ωB97X-D3(BJ) gives the entrance-channel complex of the protolysis Al(CH3)2Cl(g) + CH3C(O)OH(g) → Al(CH3C(O)O)(CH3)Cl(g) + CH4(g) (singlet state) a H-C distance (bond that the reaction forms) of 4.12 Å and a H-C Mayer bond order (bond that the reaction forms) of 0.00.
ωB97X-D3(BJ) gives the reactant complex of the gas-phase protolysis Rh(EtCp)(cod) + HCOOH → Rh(HCOO)(cod) + EtCpH (singlet; EtCpH: 1-ethylcyclopentadiene, cod: 1,5-cyclooctadiene) a H-C distance (bond that the reaction forms) of 2.60 Å and a H-C Mayer bond order (bond that the reaction forms) of 0.03.
ωB97X-D3(BJ) gives the transition state of the gas-phase protolysis SiCl(CH3)3 + HI → SiClI(CH3)2 + CH4 (singlet path) a H-C distance (forming bond) of 1.23 Å and a H-C Mayer bond order (forming bond) of 0.51.
ωB97X-D3(BJ) predicts that the transition state of the gas-phase protolysis Pt(CH3)2CpF + HF → Pt(CH3)CpF2 + CH4 (singlet-state reaction) has a H-C distance (forming bond) of 1.28 Å and a H-C Mayer bond order (forming bond) of 0.51.
ωB97X-D3(BJ) predicts that the transition state of the gas-phase protolysis Mo(CH2CHCH2)Cp(CO)2 + H2O2 → Mo(OOH)Cp(CO)2 + CH3CHCH2 (singlet-state reaction) has a H-C distance (forming bond) of 1.37 Å and a H-C Mayer bond order (forming bond) of 0.54.
ωB97X-D3(BJ) predicts that the gas-phase TS for protolytic formation of Zn(NH2)2 from Zn(C2H5)(NH2) and NH3 with release of C2H6 (singlet-state reaction) has a H-C distance (forming bond) of 1.45 Å and a H-C Mayer bond order (forming bond) of 0.43.
ωB97X-D3(BJ) gives the gas-phase silylation Mo(CH2CHCH2)Cp(CO)2 + SiH2Cl2 → Mo(SiHCl2)Cp(CO)2 + CH3CHCH2 a H-C distance (new bond in the second product) of 1.10 Å and a H-C Mayer bond order (new bond in the second product) of 0.96.
ωB97X-D3(BJ) gives the reactant complex of the gas-phase protolysis Ir(cod)Cp + HI → Ir(cod)I + CpH (singlet; cod: 1,5-cyclooctadiene) a H-C distance (bond that the reaction forms) of 2.66 Å and a H-C Mayer bond order (bond that the reaction forms) of 0.00.
ωB97X-D3(BJ) gives the reactant complex of the gas-phase protolysis AlH(CH3O)(CH3) + CH3OH → AlH(CH3O)2 + CH4 (singlet) a H-C distance (bond that the reaction forms) of 3.66 Å and a H-C Mayer bond order (bond that the reaction forms) of 0.00.
ωB97X-D3(BJ) predicts that an intermediate of the gas-phase silylation Ir(EtCp)(CO)2 + SiH4 → Ir(SiH3)(CO)2 + EtCpH (singlet, whose only reacting bonds are the old Ir-C and the new Ir-Si; EtCpH: 1-ethylcyclopentadiene) has a H-C distance (bond that the reaction forms) of 2.60 Å and a H-C Mayer bond order (bond that the reaction forms) of 0.00.
ωB97X-D3(BJ) predicts that the product complex of the gas-phase protolysis Rh(EtCp)(chd) + CH3OH → Rh(CH3O)(chd) + EtCpH (singlet; EtCpH: 1-ethylcyclopentadiene, chd: 1,3-cyclohexadiene) has a H-C distance (bond that the reaction forms) of 1.10 Å and a H-C Mayer bond order (bond that the reaction forms) of 0.92.
ωB97X-D3(BJ) predicts that the transition state of the gas-phase protolysis SiH(CH3)3 + CH3CH2OH → SiH(CH3)2(OCH2CH3) + CH4 (singlet path) has a H-C distance (forming bond) of 1.52 Å and a H-C Mayer bond order (forming bond) of 0.33.
ωB97X-D3(BJ) gives the reactant complex of the gas-phase protolysis Ir(EtCp)(CO)2 + HCl → IrCl(CO)2 + EtCpH (singlet; EtCpH: 1-ethylcyclopentadiene) a H-C distance (bond that the reaction forms) of 2.97 Å and a H-C Mayer bond order (bond that the reaction forms) of 0.00.
ωB97X-D3(BJ) predicts that the transition state of the gas-phase protolysis Rh(EtCp)(chd) + HCl → Rh(chd)Cl + EtCpH (singlet path; EtCpH: 1-ethylcyclopentadiene, chd: 1,3-cyclohexadiene) has a H-C distance (forming bond) of 1.22 Å and a H-C Mayer bond order (forming bond) of 0.64.